Compound; Space group; Case; Functional; Effective mass of electrons [mₑ]
Ag2SiSe3; Cmc21, #36; -; WC; 0.10
MgHgZnTe3; Imm2; +1.8% shear strain between [010] and [001]; hybrid DFT (HSE06); 0.11